1. (0001)-oriented beta-Si3N4 with surface concentrations of 6.0 NH2/nm2 and 6.0 NH/nm2, reaction N-H* + Si2H6 → N-SiH2(SiH3)* + H2 (first ligand exchange), 1.50 nm² surface cell: r2SCAN+rVV10 Hirshfeld charge of the reacting Si atom (at the transition state) 0.23 e, highest occupied level of the slab (after the step, with any gaseous product gone, relative to vacuum) -4.63 eV, lowest unoccupied level of the slab (after the step, with any gaseous product gone, relative to vacuum) -0.73 eV, change in the cell's outward dipole (after the step, with any gaseous product gone, from the surface before the step) -0.31 e Å